Simulation summary

amorphous TiO2 with 4.1 OH per nm², reaction O-H* + Ru(EtCp)2 → O-Ru(EtCp)* + EtCpH (Ru(EtCp)2 = bis(ethylcyclopentadienyl)ruthenium) at a full inhibitor layer of 3-hexyne (bound by hexyne + H* → C6H11*; 2.7 per nm²), 1.46 nm² cell, gas at 10 Pa by transition-state theory on HSE06-D3(BJ)//r²SCAN+rVV10 (remark: not checked against measurements; an unconfirmed saddle; one patch of a glass that a learned potential made; the separated products may be too high; with estimated vibrations) → log10 of the site-normalized net reaction rate in s⁻¹ at 150 °C, with competing channels neglected -37.0, log10 of the site-normalized net reaction rate in s⁻¹ at 250 °C, with competing channels neglected -30.2, log10 of the site-normalized net reaction rate in s⁻¹ at 350 °C, with competing channels neglected -25.6
bare RuAl(110), Cl atom (bonded to Ta, and to Ru of the surface; one of 4 alike) of intact adsorbed TaCl5, coverage 1.00 per nm² by r²SCAN ΔSCF on r²SCAN+rVV10 geometries (remark: not checked against measurements; at best metastable, as a reacted form is lower) → Cl 2p3/2 binding energy shift relative to Cl bonded to Ta in gas-phase TaCl₅ (2.32 Å from its heavy neighbor), with the adsorbate-free surface's work function added -2.05 eV, initial-state part of the Cl 2p3/2 shift (relative to Cl bonded to Ta in gaseous TaCl5, 2.32 Å from its heavy neighbour, after adding the adsorbate-free surface's work function) 0.31 eV, final-state (screening) part of the Cl 2p3/2 shift (relative to Cl bonded to Ta in gaseous TaCl5, 2.32 Å from its heavy neighbour, after adding the adsorbate-free surface's work function) -2.36 eV
gas-phase insertion reaction of SiH₂ with NbI₅ giving Nb(SiH₂I)I₄ by PW6B95-D3(BJ)//ωB97X-D3(BJ) (remark: the same calculation in ωB97M-V missed its lab check on transition metals' reaction enthalpies; the bond is only partly broken in the product) → enthalpy change of the reaction at 298 K -255.7 kJ mol⁻¹
Ni₃Y₂Si₅ in Ibam, r2SCAN structure, axes c < a < b by HSE06 hybrid DFT → (ρ₀λ)_a, constant mean free path 35.3 ×10⁻¹⁶ Ω m², resistivity–mean free path product for transport along b, constant-λ approximation 22.6 ×10⁻¹⁶ Ω m², ρ₀λ product along c (constant mean free path approximation) 18.4 ×10⁻¹⁶ Ω m², ρλ product (constant mean free path, from the direction-averaged conductivity) 23.6 ×10⁻¹⁶ Ω m²
bare Cu(111), Cl atom (bonded to 3 Cu of the surface; one of 2 alike) of reacted SO2Cl2 (split into O2S (on Cu) and 2 × Cl (on Cu)), coverage 1.14 per nm² by r²SCAN ΔSCF on r²SCAN+rVV10 geometries (remark: not checked against measurements; other products may be lower) → BE(Cl 2p3/2) + Φ(adsorbate-free surface) − BE(Cl 2p3/2, Cl bonded to S in SO₂Cl₂ gas) -4.14 eV, Cl 2p3/2 initial-state shift vs. S-bound Cl in SO₂Cl₂(g), adsorbate-free surface work function added -1.13 eV, Cl 2p3/2 BE shift due to final-state effects, referenced to Cl bound to S in SO₂Cl₂ vapor (WF of the adsorbate-free surface added to the BE) -3.01 eV
product complex of the gas-phase ligand exchange Ru(Me-amd)2(CO)2 + Si2H6 → RuH(Me-amd)(CO)2 + CH3NC(CH3)N(CH3)SiH2SiH3, singlet; Me-amd: N,N'-dimethylacetamidinate by ωB97X-D3(BJ) → entropy change from the isolated reactants at 298 K and 1 bar -195.5 J/(mol K), length of the extra ruthenium-silicon bond connecting the two reaction partners 2.67 Å, Mayer bond order of the additional Ru–Si bond between the two reactants 0.34, length of the extra ruthenium-hydrogen bond connecting the two reaction partners 1.77 Å, Mayer bond order of the additional Ru–H bond between the two reactants 0.34, overall charge on the first reactant's atoms by Hirshfeld (stockholder) partitioning 0.11 e
H atom loss from gaseous RhH(OAc)₂ to form Rh(OAc)₂ by B2GP-PLYP-D3(BJ)//ωB97X-D3(BJ) (remark: not checked against measurements) → 0 K bond dissociation energy 2.57 eV
BN in F4̄3m, B-site Mg at the (111) ISF, charge -1 by PBEsol on r²SCAN geometries (remark: not checked against measurements) → dopant segregation energy at the site closest to the fault plane, taken from the side of the polar fault with the lower dopant energy, negative values meaning segregation is favored -0.453 eV
isolated neutral Ni–Ru atom pair, lowest electronic state found, relative to the separate atoms by scalar-relativistic MP2 (remark: not checked against measurements; less sure, as one determinant describes the pair poorly) → E_int at R = 0.8 Å 311.9 eV, E_int at R = 0.9 Å 183.5 eV, E_int at R = 1 Å 109.5 eV, E_int at R = 1.2 Å 37.24 eV, E_int at R = 2 Å -2.840 eV
Ta(Hf) substitutional point defect at the 180° domain wall with (100) wall plane in FE orthorhombic Pca2_1 Hf₀.₅Zr₀.₅O₂, with the tetragonal pattern reversed and the polar layers in register, cations ordered in planes that alternate along c, charge +1, defect at (0, 0, 0) of the non-polar parent's cell, one defect per 51 Å² of wall by r²SCAN+rVV10 (remark: not checked against measurements; uncorrected for its images' field, which can attract the wall) → binding energy of the defect to the domain wall, positive for attraction 0.078 eV, absolute difference in defect energy between the two domains 0.003 eV
Ta in place of Hf paired with N in place of O at the 180° domain wall on (010) in polar orthorhombic (Pca21) HfO2, with the tetragonal pattern reversed and the polar layers in register, which is locally Pbca, charge 0, defect at (0, 0, 0) and (0.25, -0.25, 0.25) of the non-polar parent's cell, 3-fold O site, one defect per 53 Å² of wall by r²SCAN+rVV10 → minimum bond length at Ta in the minimum-energy configuration at the domain wall 1.90 Å, Bader atomic charge of Ta in the minimum-energy configuration at the domain wall 2.90 e, minimum bond length at N in the minimum-energy configuration at the domain wall 1.90 Å, Bader atomic charge of N in the minimum-energy configuration at the domain wall -1.60 e, minimum bond length at Ta in the domain where the defect is lowest in energy 1.91 Å, Bader atomic charge of Ta in the domain where it is most stable 2.92 e
reaction [NbO(OH)₄(H₂O)]⁻ + H₄SiO₄ ⇌ [NbO(H₃SiO₄)(OH)₃(H₂O)]⁻ + H₂O in aqueous solution, ligand, in any protonation state: silicate by ωB97M-V/SMD//B3LYP-D4 with no outer waters (remark: not checked against measurements, and ωB97M-V/SMD's mean absolute error on binding constants is 8.1 log units) → log K value for the reaction at 25 °C 4.4, standard molar Gibbs energy of reaction at 25 °C -25.1 kJ mol⁻¹
the aqueous cleavage of the Si-C bond of Si(CH2SiH3)(OH)2-CH2SiH3 (a cluster model of SiC or SiCO) by OH⁻, 3 further explicit waters, etchant at 1 mol/L, associative path by DLPNO-CCSD(T)/CBS//B3LYP-D4 plus ωB97M-V/SMD solvation (remark: this method missed its lab check; the change with temperature is unreliable) → log10 of the Eyring rate constant per bond (s⁻¹) at 80 °C and 1 M etchant -4.2
gaseous Hf(NH2)4, name: tetraamidohafnium by binary-encounter-Bethe (BEB) theory on Hartree-Fock orbitals with an ωB97M-V threshold (remark: not checked against measurements; Hartree-Fock's electronic state may differ from DFT's) → maximum total electron ionization cross section σ_max 15.0 Å², electron impact energy at maximum σ_ion 76 eV
single-layer GeS with the SnS-type structure, at +1% biaxial strain, relaxed from a polar start by r²SCAN+rVV10 (remark: not checked against measurements) → smallest Ge-S separation for Ge atoms having 5 neighbors 2.40 Å, longest Ge–S bond distance at the 5-coordinate Ge site 3.54 Å
the gas-phase dissociation Ti(MeCp)I3⁺ (rearranged) → TiI3⁺ + MeCp by ωB97M-V//ωB97X-D3(BJ) (remark: not checked against measurements) → dissociation energy at 0 K 3.48 eV